Calculated properties

transition-state theory on r2SCAN+rVV10 gives H2 adsorbed on amorphous TiO2 (4.1 OH/nm²) after the reaction Mo(CO)6 → Mo(CO)5* + CO (1.46 nm² of surface per supercell) (remark: not checked against measurements; one patch of a glass that a learned potential made) a log₁₀ of the Arrhenius prefactor for desorption of the intact molecule, in s⁻¹, at 250 °C of 12.4, a decadic logarithm of the molecular desorption rate constant in s⁻¹ at 150 °C of 12.6, a decadic logarithm of the molecular desorption rate constant in s⁻¹ at 250 °C of 12.6, a decadic logarithm of the molecular desorption rate constant in s⁻¹ at 350 °C of 12.6 and a decadic logarithm of the molecular desorption rate constant in s⁻¹ at 450 °C of 12.5.
transition-state theory on r2SCAN+rVV10 predicts that H2 adsorbed on a full inhibitor layer of acetylacetone (enol) (bound by Hacac + OH* → C5H7O2* + H2O; 2.8 per nm²) on Cu2O(100) slab with 5.6 bridge-bonded OH per nm² (native Cu oxide model) (1.43 nm² of surface per supercell) (remark: this method missed its lab check on layers' densities and losses) has a log₁₀ of the Arrhenius prefactor for desorption of the intact molecule, in s⁻¹, at 250 °C of 12.2, a decadic logarithm of the molecular desorption rate constant in s⁻¹ at 150 °C of 12.8, a decadic logarithm of the molecular desorption rate constant in s⁻¹ at 250 °C of 12.7, a decadic logarithm of the molecular desorption rate constant in s⁻¹ at 350 °C of 12.6 and a decadic logarithm of the molecular desorption rate constant in s⁻¹ at 450 °C of 12.5.